Calculated properties

Within r2SCAN+U, monoclinic TiNaCs2F6 [C2/m, no. 12] is found to have an average Bader charge of Cs of 0.92 e, an average Bader charge of Na of 0.90 e, an average Bader charge of Ti of 2.18 e and an average Bader charge of F of -0.82 e.
orthorhombic MnPbNaO4 [Imma, no. 74] was studied in r2SCAN+U, where its enthalpy of formation equals -1.59 eV/atom.
hexagonal GaZrCu2 [P63/mmc, no. 194] was studied in DFT-r2SCAN, where its atomic volume equals 15.1 A^3/atom.
orthorhombic Ir3RuO8 [Immm, no. 71] was studied in DFT-r2SCAN, where its average Bader charge of Ru equals 1.83 e, its average Bader charge of Ir equals 1.87 e and its average Bader charge of O equals -0.93 e.
Li2C2N8·2H2O [P-1] was studied in r2SCAN+rVV10, where its elastic stiffness constant C44 equals 11.6 GPa, its elastic stiffness constant C55 equals 11.8 GPa, its elastic stiffness constant C66 equals 4.7 GPa, its elastic stiffness constant C14 equals -2.1 GPa, its elastic stiffness constant C15 equals -3.0 GPa and its elastic stiffness constant C16 equals 0.2 GPa.
Within r2SCAN + SOC, triclinic C11H11CaNO7 [P-1, no. 2] is found to have a valence-band spin splitting of 0.00 meV, a valence-band spin-splitting coefficient α of 0.00 eV Å, a conduction-band spin splitting Δc of 0.00 meV and a spin-splitting parameter α of the conduction band of 0.00 eV Å.
Within r2SCAN+U, orthorhombic CrMnLiO4 [Imma, no. 74] is found to have a Mn–O nearest-neighbor distance of 1.90 angstrom, a Li–O nearest-neighbor distance of 1.91 angstrom and a Cr–O nearest-neighbor distance of 1.98 angstrom.
Within DFT-r2SCAN, tetragonal Fe4ZrYSi4 [P4/mmm, no. 123] is found to have a saturation magnetic polarisation Js of 0.79 T and a spin polarization ratio at the Fermi level of -26 %.
Within r2SCAN+rVV10, MgInBr3 [Pnma] is found to have an energy spacing of the two uppermost valence bands of 0.00 eV.
tetragonal CrMo2B2 [P4/mbm, no. 127] was studied in DFT-r2SCAN, where its electric field gradient (EFG) Vzz at molybdenum nuclei equals -0.88 ×10²¹ V/m², its quadrupole asymmetry parameter for molybdenum equals 0.63, its Mo quadrupolar coupling constant CQ (absolute value) equals 0.471 MHz, its highest zero-field quadrupole resonance frequency of the Mo nuclei equals 0.132 MHz, its electric field gradient (EFG) Vzz at chromium nuclei equals 3.64 ×10²¹ V/m² and its quadrupole asymmetry parameter for chromium equals 0.06.
Within DFT-r2SCAN, hexagonal SnNb4GeC2 [P-6m2, no. 187] is found to have an avg. Bader vol. (Nb) of 13.4 Å^3, an avg. Bader vol. (Sn) of 24.1 Å^3, an avg. Bader vol. (Ge) of 19.9 Å^3 and an avg. Bader vol. (C) of 11.6 Å^3.
CeZnSi [P-6m2] was studied in DFT-r2SCAN, where its average Bader charge of Ce equals 1.46 e, its average Bader charge of Zn equals -0.47 e and its average Bader charge of Si equals -0.99 e.
Y6In2ON [Fm-3m] was studied in DFT-r2SCAN, where its ratio of absorption cross-section to particle volume for a small sphere suspended in water at wavelengths of 400 to 700 nm equals 18 μm²/μm³ and its ratio of absorption cross-section to particle volume for a small sphere suspended in water at wavelengths of 700 to 1350 nm equals 3.4 μm²/μm³.
orthorhombic Ni2CuS3 [Fdd2, no. 43] was studied in DFT-r2SCAN, where its enthalpy of formation equals -0.38 eV/atom.
Within DFT-r2SCAN, monoclinic Ag2NiLa2 [C2/m, no. 12] is found to have an enthalpy of formation of -0.26 eV/atom.
Ag5Ni2F12 [C2/m] was studied in DFT-HSE06, where its calculated electronic band gap equals 1.46 eV.
trigonal Nb3SIBr3Cl3 [P3m1, no. 156] was studied in r2SCAN+rVV10, where its Nb 4d PDOS per atom integrated over occupied states equals 4.0, its Nb 4d-band center vs. VBM (occupied states) equals -2.63 eV, its S 3p PDOS per atom integrated over occupied states equals 4.3, its S 3p-band center vs. VBM (occupied states) equals -3.00 eV, its I 5p PDOS per atom integrated over occupied states equals 5.2 and its I 5p-band center vs. VBM (occupied states) equals -2.63 eV.
cubic IrYbF6 [Fm-3m, no. 225] was studied in DFT-HSE06, where its calculated minimum direct band gap equals 2.67 eV.
tetragonal YSbSe [I4/mmm, no. 139] was studied in DFT-HSE06, where its bandgap calculated with spin–orbit coupling (SOC) equals 0.00 eV.
Within DFT-r2SCAN, orthorhombic Na3B20 [Cmmm, no. 65] is found to have a first-neighbor distance r(B–B) of 1.64 angstrom and a Na–B nearest-neighbor distance of 2.67 angstrom.
Within r2SCAN shifted to the HSE06 gap, trigonal NpLaSrO6 [P-31c, no. 163] is found to have an index of refraction at 589 nm for light polarized perpendicular to the c-axis of 2.17 and a nc(589 nm) of 2.07.
Within DFT-r2SCAN, monoclinic Nb4Zr [C2/m, no. 12] is found to have an ε″ (interband, 0.5 eV) of 159, an ε″ (interband, 0.75 eV) of 56, an ε″ (interband, 1 eV) of 31, an ε″ (interband, 1.25 eV) of 23, an ε″ (interband, 1.5 eV) of 17 and an ε″ (interband, 2 eV) of 14.
monoclinic Cr2PO4I [P21/c, no. 14] was studied in r2SCAN+U, where its enthalpy of formation equals -1.98 eV/atom.
trigonal Mo2GaInO8 [P-3m1, no. 164] was studied in DFT-HSE06, where its calculated minimum direct band gap equals 4.12 eV and its bandgap calculated with spin–orbit coupling (SOC) equals 4.10 eV.
Within DFT-HSE06, Ba5Bi5O13 [C2] is found to have a calculated electronic band gap of 0.99 eV.
Within r2SCAN+rVV10, trigonal CdRbAsCl6 [P312, no. 149] is found to have an energy spacing of the two uppermost valence bands of 0.64 eV.
monoclinic CoCr3P4O16 [Pm, no. 6] was studied in r2SCAN+U, where its hole effective mass along the c axis equals 2.3 mₑ, its hole effective mass along the a axis equals 3.3 mₑ and its hole effective mass along [010] equals 16 mₑ.
Within DFT-r2SCAN, monoclinic Cu2RuY8 [C2/m, no. 12] is found to have an elastic stiffness constant C46 of 7.5 GPa.
SiH2ClF [Cmc21] was studied in r2SCAN+rVV10, where its hole effective mass along the a axis equals 0.95 mₑ, its hole effective mass along the c axis equals 3.0 mₑ and its hole effective mass along [010] equals 6.3 mₑ.
Within DFT-r2SCAN, tetragonal Zn2Pd8Se [P4/mmm, no. 123] is found to have a Pd–Se nearest-neighbor distance of 2.55 angstrom, a Pd–Zn nearest-neighbor distance of 2.73 angstrom and a first-neighbor distance r(Pd–Pd) of 2.74 angstrom.
Sr2Al3Ge [R-3m] was studied in DFT-r2SCAN, where its Al quadrupolar coupling constant CQ (absolute value) equals 7.21 MHz, its highest zero-field quadrupole resonance frequency of the Al nuclei equals 2.03 MHz, its electric field gradient (EFG) Vzz at germanium nuclei equals 9.27 ×10²¹ V/m², its quadrupole asymmetry parameter for germanium equals 0.00, its Ge quadrupolar coupling constant CQ (absolute value) equals 43.9 MHz and its highest zero-field quadrupole resonance frequency of the Ge nuclei equals 7.32 MHz.
Within r2SCAN+rVV10, monoclinic BiGdBr6 [C2, no. 5] is found to have a Gd 5d PDOS per atom integrated over occupied states of 1.7, a Gd 4f PDOS per atom integrated over occupied states of 7.1, a Gd 4f-band center vs. VBM (occupied states) of -3.90 eV, a Bi 6s PDOS per atom integrated over occupied states of 2.0, a Bi 6s-band center vs. VBM (occupied states) of -9.20 eV and a Bi 6p PDOS per atom integrated over occupied states of 2.0.